DFT results

| Compound | Case | Functional | Remark | Hole trapping cross-section at 300 K, direct multiphonon mechanism, trap charge -2 before capture [cm²] |
|---|---|---|---|---|
| m-hafnium(IV) oxide | W_Hf-V_Hf, net magnetization 1 μB (q = -1), 0 μB (q = -2) | HISS + one-dimensional multiphonon theory with HSE06 coupling | one charge is never the lowest (negative U); the host also self-traps holes; from an extrapolated curve; near or past the s-wave limit, so it only shows fast capture; such values missed their lab check badly, and real capture can be far faster | 2.5e-13 |